rev-vdW-DF2 gives the reaction SiH2CH3* → SiHCH3* + H* on Si-terminated Mo3Si(110) (remark: not checked against measurements) a reaction energy at infinite separation of the adsorbed species of 0.12 eV.

HSE06-D3(BJ)//r2SCAN+rVV10 gives the etch step (*Ge)(*GeH)2GeH + H2O(g) → (*GeH)2GeH(OH) + *GeH (H2O breaking the Ge-Ge back bond) on Ge(110), with one H on each top Ge atom (1.36 nm² cell) (remark: r2SCAN+rVV10 missed its lab check on barriers; a higher saddle may lie on the way; the saddle covers only a later part of the step) an activation energy from the adsorbed state of 1.57 eV, a saddle-point energy relative to the separated-reactant asymptote of 1.45 eV and an E<sub>a</sub>,overall (largest value of later-state energy minus earlier-state energy) of 1.57 eV.

r2SCAN ΔSCF on r2SCAN+rVV10 geometries predicts that a C atom (bonded to O and Mo, and to 3 Co of the surface; one of 2 alike) of intact adsorbed Mo(CO)6 on clean Co(0001) surface (surface coverage 1.19 nm⁻²) (remark: its lab check passed, but had no case like this; at best metastable, as a reacted form is lower) has a C 1s core-electron binding energy (CEBE) from E<sub>F</sub> on a scale anchored to one measured line of 285.13 eV.

r2SCAN+rVV10 predicts that the reaction N-H* + GeH4 → N-GeH3* + H2 on NH<sub>2</sub>/NH-terminated amorphous Si<sub>3</sub>N<sub>4</sub> (4.3 NH<sub>2</sub>/nm², 4.3 NH/nm²) (supercell area of 1.16 nm²) (remark: one patch of a glass that a learned potential made; the slab has a lower form) has a H-H separation at the saddle point (bond formed in the reaction) of 1.71 Å, a Ge–N separation at the saddle point for the bond that forms of 1.95 Å, a N–H separation at the saddle point for the bond that breaks of 1.04 Å, a Ge–H separation at the saddle point for the bond that breaks of 2.26 Å and a lower bound on the saddle-point imaginary frequency of 390 cm-1.